DFT results

HSE gives tetragonal ZnCN2 (I-42d) a Young's modulus calculated with HSE06 of 66 GPa, a shear modulus (HSE06) of 25 GPa and a bulk modulus of 76.9 GPa. r²SCAN gives hexagonal sodium niobium oxide (NaNbO2) (P6_3/mmc) a heat of formation of -2.47 eV atom⁻¹. G₀W₀@HSE06 predicts that chalcopyrite ZnGeP2 has a lowest direct QP gap from one-shot GW starting from HSE06 of 2.24 eV and a minimum direct gap minus fundamental gap (G0W0 on HSE06) of 0.10 eV. In experiments on it, the smallest direct gap is 2.37 eV (chalcopyrite, 298 K). r²SCAN gives the (001) surface of Cu2HgSiSeS3 (Cm) a specific surface energy of 0.34 J m-2. r²SCAN+rVV10 gives a (10-13)-oriented surface of hexagonal cesium niobium chloride (Cs3NbCl8) (P6_3mc) (remark: perhaps lowered by a distortion) a specific surface energy of 0.20 J m-2. r²SCAN gives 19H-SiC a heat of formation of -0.30 eV atom⁻¹. Experimentally, SiC (phase not stated) has a formation enthalpy of -0.338 eV/atom (298 K, marked uncertain). r²SCAN gives tetragonal Fe-Pt-Be compound FePt2Be (101) (P4/mmm) a workfunction of 4.79 eV. r²SCAN gives tetragonal Al2GeTe (I-42d) a mass density of 3.95 g/cm^3, an energy relative to competing phases of -5 meV atom⁻¹ and a cohesive energy E_c of 3.60 eV atom⁻¹. HSE predicts that Tm2S3 (Ia-3) (remark: 4f levels left out) has a calculated VBM–CBM gap of 3.19 eV. Experimentally, Tm2S3 (cubic) has a band gap of 2.43 eV. HSE gives orthorhombic barium copper oxide (Ba2Cu2O5) (Pna2_1) a bulk modulus calculated with the HSE06 hybrid functional of 54 GPa, a shear modulus (HSE06) of 22 GPa and a Young's modulus calculated with HSE06 of 59 GPa. r²SCAN+U predicts that cubic magnesium cadmium iron oxide (MgCdFe4O8) (F-43m) has a bulk modulus B_0 of 171 GPa. diffusion Monte Carlo on cohesion (with LDA's fixed nodes, against r²SCAN) gives orthorhombic BaB2Se6 (Cmce) a diffusion Monte Carlo correction to the cohesive energy of -0.04 eV atom⁻¹. r²SCAN predicts that Sr2SnS4 (P21/m) has a net spin moment of 0.00 μB per atom. r²SCAN+rVV10 predicts that cubic lithium hafnium selenide (Li5Hf3Se8) (P4_332) has a mass density of 6.27 g/cm^3, an energy relative to competing phases of 18 meV atom⁻¹, a cohesive energy E_c of 4.61 eV atom⁻¹ and a density of states at the Fermi energy of 0.32 per eV per atom. r²SCAN predicts that ZrRh3Ge2 (P21/m) has a bulk modulus B_0 of 194 GPa. r²SCAN predicts that Li2HfWO6 (R3) has a bulk modulus B_0 of 127 GPa. r²SCAN predicts that alpha-Cr5Al8 has a calculated VBM–CBM gap of 0.00 eV. rev-vdW-DF2 predicts that Bi2Ge3Se6 (R3m) has a heat of formation of -0.27 eV atom⁻¹. derived from G₀W₀@HSE06 predicts that Th2N2Te (I4/mmm) has a ΔE_g (G₀W₀ − HSE06) of 0.23 eV. r²SCAN gives tetragonal Cu2S a net spin moment of 0.00 μB per atom. r²SCAN+rVV10 predicts that trigonal calcium magnesium phosphide (CaMg2P2) (P-3m1) has a heat of formation of -1.15 eV atom⁻¹. r²SCAN+U gives triclinic lithium molybdenum oxide (Li2Mo4O13) (P-1) a G-modulus of 25 GPa and a modulus of elasticity of 66 GPa. r²SCAN gives orthorhombic dysprosium cobalt telluride (Dy6CoTe2) (Amm2) (no spin) a mass density of 9.10 g/cm^3 and a density of states at the Fermi energy of 1.046 per eV per atom. r²SCAN predicts that a (11-2)-oriented surface of monoclinic zirconium zinc arsenide (Zr2ZnAs) (P2_1/m) has a specific surface energy of 1.50 J m-2.